Simulation summary

InGaZnO4 with an amorphous structure, O atom (bonded to 1 In, 1 Ga and 1 Zn; 2.48 Å from the defect) at interstitial H (charge +1; as a hydroxyl; nearest metals Zn at 2.2 Å, Zn at 2.4 Å, Zn at 2.7 Å, In at 2.7 Å and In at 2.9 Å) by HSE06 on r²SCAN geometries (remark: such values missed their lab check; a learned potential made the glass) → ¹⁷O quadrupole coupling C_Q (eQV_zz/h) 4.95 MHz
gallium zinc oxide (amorphous, 5 Ga per 1 Zn), O atom (bonded to 3 Ga; 2.89 Å from the defect) at an O vacancy holding one H (charge +1; as H on metal; the missing O was bonded to 2 Ga and 1 Zn; nearest metals Ga at 1.9 Å, Ga at 2.0 Å, Ga at 3.2 Å, Ga at 3.3 Å and Zn at 3.5 Å) by LAK on r²SCAN geometries (remark: such values missed their lab check; a learned potential made the glass) → ¹⁷O quadrupole coupling C_Q (eQV_zz/h) 5.71 MHz
amorphous In-Ga-Zn-O (In:Ga:Zn = 2:1:1), O atom (bonded to 4 In; 3.42 Å from the defect) at an O vacancy (charge 0; the missing O was bonded to 3 In and 1 Ga; nearest metals In at 1.8 Å, Ga at 1.9 Å, In at 2.6 Å, In at 3.4 Å and In at 3.6 Å) by HSE06 on r²SCAN geometries (remark: such values missed their lab check; a learned potential made the glass) → ¹⁷O quadrupole coupling C_Q (eQV_zz/h) 3.70 MHz
indium gallium oxide (amorphous, 1 In per 1 Ga), O atom (bonded to 3 In and 1 Ga at 1.93 to 2.43 Å), quenched sample no. 2, free of defects by LAK on r²SCAN geometries (remark: such values missed their lab check; a learned potential made the glass) → ¹⁷O quadrupole coupling C_Q (eQV_zz/h) -4.01 MHz
amorphous In-Ga-Zn-O (In:Ga:Zn = 4:2:3), O atom (bonded to 1 In and 2 Ga; 3.60 Å from the defect) at interstitial H (charge -1; as H on metal; nearest metals Zn at 1.6 Å, Zn at 2.0 Å, Ga at 2.5 Å, In at 3.2 Å and In at 3.2 Å) by r²SCAN (remark: such values missed their lab check; a learned potential made the glass; usually not the lowest form at this charge) → ¹⁷O quadrupole coupling C_Q (eQV_zz/h) -4.92 MHz, EFG asymmetry parameter η 0.65
gallium zinc oxide (amorphous, 1 Ga per 5 Zn), O atom (bonded to 1 Ga and 2 Zn; 3.26 Å from the defect) at an O vacancy (charge 0; the missing O was bonded to 4 Zn; nearest metals Zn at 1.4 Å, Zn at 1.9 Å, Zn at 1.9 Å, Ga at 3.3 Å and Zn at 3.5 Å) by r²SCAN (remark: such values missed their lab check; a learned potential made the glass) → ¹⁷O quadrupole coupling C_Q (eQV_zz/h) 5.17 MHz, EFG asymmetry parameter η 0.37
indium gallium oxide (amorphous, 3 In per 1 Ga), O atom (bonded to 3 In at 2.02 to 2.18 Å), quenched sample no. 1, free of defects by r²SCAN with semicore states (remark: such values missed their lab check; a learned potential made the glass) → ¹⁷O quadrupole coupling C_Q (eQV_zz/h) 4.58 MHz
amorphous In-Ga-Zn-O (In:Ga:Zn = 1:4:1), O atom (bonded to 3 Ga; 2.94 Å from the defect) at an O vacancy (charge +2; the missing O was bonded to 1 In and 2 Ga; nearest metals In at 2.2 Å, Ga at 2.7 Å, Ga at 2.8 Å, In at 3.3 Å and Ga at 3.5 Å) by LAK on r²SCAN geometries (remark: such values missed their lab check; a learned potential made the glass) → ¹⁷O quadrupole coupling C_Q (eQV_zz/h) 5.54 MHz
In2O3 with an amorphous structure, O atom (bonded to 4 In; to 3 In without the defect; 2.89 Å from the defect) at interstitial H (charge -1; as H on metal; nearest metals In at 1.7 Å, In at 2.0 Å, In at 3.0 Å, In at 3.1 Å and In at 3.1 Å) by r²SCAN (remark: such values missed their lab check; a learned potential made the glass; usually not the lowest form at this charge; includes a lasting rearrangement of the glass; the sign means little, as η is near 1) → ¹⁷O quadrupole coupling C_Q (eQV_zz/h) -2.00 MHz, EFG asymmetry parameter η 0.92
amorphous In-Ga-Zn-O (In:Ga:Zn = 1:2:1), O atom (neighbours Ga at 1.86 Å (which has 5 O), Zn at 1.95 Å (4 O), In at 2.08 Å (5 O); 3.62 Å from the defect) at an O vacancy holding one H (charge -1; as H on metal; the missing O was bonded to 1 In, 2 Ga and 1 Zn; nearest metals Zn at 1.8 Å, In at 2.2 Å, Ga at 2.4 Å, Ga at 3.1 Å and Zn at 3.4 Å) by HSE06 on r²SCAN geometries (remark: such values missed their lab check; a learned potential made the glass; it may ionize in a larger cell; metals trap two of the electrons, and in HSE06 such forms are almost never as stable as charge +1) → ¹⁷O quadrupole coupling C_Q (eQV_zz/h) 4.27 MHz, EFG asymmetry parameter η 0.20
indium zinc oxide (amorphous, 1 In per 1 Zn), O atom (bonded to 3 In and 1 Zn at 2.13 to 2.24 Å), quenched sample no. 3, free of defects by r²SCAN with semicore states (remark: such values missed their lab check; a learned potential made the glass) → ¹⁷O quadrupole coupling C_Q (eQV_zz/h) -1.91 MHz
amorphous In-Ga-Zn oxide (In:Ga:Zn = 1:3:2), O atom (bonded to 1 In and 3 Zn; 3.31 Å from the defect) at an O vacancy holding one H (charge -1; as H on metal; the missing O was bonded to 2 In, 1 Ga and 1 Zn; nearest metals Ga at 1.8 Å, In at 1.9 Å, Zn at 2.6 Å, In at 3.0 Å and Ga at 3.6 Å) by HSE06 on r²SCAN geometries (remark: such values missed their lab check; a learned potential made the glass; it may ionize in a larger cell; metals trap two of the electrons, and in HSE06 such forms are almost never as stable as charge +1) → ¹⁷O quadrupole coupling C_Q (eQV_zz/h) -3.33 MHz